Simulation summary

Compound & Space group & Theory & Calculated band gap [eV] & expt. \\
\hline
Gd2S3-type Sc2O3 & - & DFT-r2SCAN & 2.89 & Sc2O3 (Ia-3): band gap 5.7 eV \\
LaEuAl2O6 & Imm2 & DFT-HSE06 & 2.26 & - \\
Ca2MgNpO6 & P2_1/c & DFT-HSE06 & 4.07 & - \\
CaPa(PO4)2 & P-1 & DFT-r2SCAN & 0.86 & - \\
BiGaCrO6 & P4_2nm & DFT-HSE06 & 2.29 & - \\
Ba2Mg2Bi2Sb & C2/m & r²SCAN+rVV10 & 0.06 & - \\
KSnSe3 & P-1 & r²SCAN+rVV10 & 1.01 & - \\
Ca(AsF6)2 & P-4m2 & DFT-HSE06 & 8.00 & - \\
RbNaInF5 & C2/c & DFT-HSE06 & 7.19 & - \\
La2IrInC & P4/mmm & DFT-r2SCAN & 0.00 & - \\
Rb2SOF4 & Cmcm & DFT-HSE06 & 6.48 & - \\
Ba2NiZrS5 & Cmc21 & DFT-HSE06 & 1.23 & - \\
CsThReN4 & P2_1/m & DFT-HSE06 & 3.37 & - \\
Fr2RbRuF6 & Fm-3m & DFT-HSE06 & 2.66 & - \\
RaCuSi2O6 & I4/mmm & DFT-HSE06 & 4.27 & - \\
Na2NiOsO6 & P21/c & DFT-HSE06 & 2.00 & - \\